First-principles data

compound, space group, system, theory, remark, result
MgHg₂Zn₂Te₅ (1 0 0), Imm2, slab thickness = 4.4 Å, HSE, -, theoretical smallest direct gap 2.261 eV
MgCu₂GeSe₄ (1 0 0), I-42m, slab thickness = 8.6 Å, GGA-PBEsol, -, ionization energy 5.40 eV
YTiSi₂O₇, C2, -, HSE, -, theoretical widest gap near the Fermi level 3.264 eV; theoretical gap between filled and empty levels 3.264 eV; largest spin moment on one atom 0.783 μB
Cr5Ir, P4/mmm, -, r²SCAN, doubtful, density of states within about 0.4 eV of the Fermi level 0.654 states/eV per atom; spin polarisation near the Fermi level 76.09 %; largest spin moment on one atom 2.631 μB
InAlP₂, Aem2, "Alᵢ⁰ defect, relative to the pure elements, supercell of 32 atoms", HSE, doubtful: it includes the strain energy of another functional's geometry, formation energy 3.99 eV
Ti8Ru6CuAg, Fmm2, -, PET-OMat-S (machine-learned potential), -, shear modulus (Hill average) 72.83 GPa; Young's modulus (Hill average) 192.3 GPa; highest zone-centre vibration of the computed cell 315.8 cm⁻¹; energy of mixing from Ti4Ru3Cu and Ti4Ru3Ag in the Fmmm structure 0.489 meV/atom; Poisson's ratio (Hill average) 0.321; longitudinal speed of sound in a polycrystal 5.842 km/s
Zn₄SSe₃, Cm, -, GGA-PBEsol, -, volume 21.5 Å³ per atom
Ta₂Pd (0 0 1), Fmmm, slab thickness = 12.8 Å, rev-vdW-DF2, -, density of states within about 0.2 eV of the Fermi level 0.983 states/eV per atom